{"compound": "the aqueous cleavage of the Ge-O bond of GeCl2(OH)-OGeH3 (a cluster model of GeO2) by HF2⁻", "system": "3 further explicit waters, etchant at 1 mol/L, associative path", "method": "ωB97M-V/SMD//B3LYP-D4", "remark": "this method missed its lab check", "Gibbs energy change ΔG for forming the prereaction complex from the separated reactants at 25 °C [kJ/mol]": 18.0, "G(TS1) − G(separated reactants) for Ge–F formation at 25 °C [kJ/mol]": 32.9, "Gibbs free energy at 25 °C of adduct intermediate Int1 referenced to the infinitely separated reactants [kJ/mol]": -3.6, "relative Gibbs energy of TS2 at 25 °C (forming Ge–F bond, 3 H transfers, separated reactants = 0) [kJ/mol]": 23.2, "Gibbs free energy of the second intermediate (adduct) relative to the separated reactants at 25 °C [kJ/mol]": -18.0, "ΔG(TS3, Ge–O cleavage) vs. separated reactants at 25 °C [kJ/mol]": 11.4}
{"compound": "polar Pca2₁ HfO2 containing Gd on 6.25% of cation sites together with compensating O-site vacancies on 1.56% of O sites", "system": "unstressed, one Hf30Gd2O63 SQS, uniform polarization inversion, polar → tetragonal → reversed polar", "method": "DFT-LDA", "remark": "not checked against measurements; the tetragonal structure is distorted", "energy barrier to polarisation reversal, ΔE_b [meV per formula unit]": 62.2, "E_reversed − E_initial (dopants fixed in place) [meV per formula unit]": 21.3, "P_sp (half the switching charge along c) [μC/cm2]": 51.6}
{"compound": "the gas-phase dissociative electron attachment e⁻ + BMe2(OSiH3) → BMe2⁻ + SiH3O", "method": "CCSD(T)//ωB97X-D3(BJ)", "remark": "not checked against measurements", "thermochemical threshold E_th(0 K) [eV]": 6.32}
{"compound": "4H-polytype SiC(000-1) otherwise covered by H", "system": "reaction SiH2(g) → SiH2* (addition to dangling bonds; one Si atom bonds to the bare site) at a bare C atom, H adsorbed on a neighbouring C atom, 0.98 nm² slab cell", "method": "RPBE//r2SCAN+rVV10", "remark": "not checked against measurements; a structure isn't fully relaxed", "reaction energy ΔE, separated reactants → product [eV]": -2.70}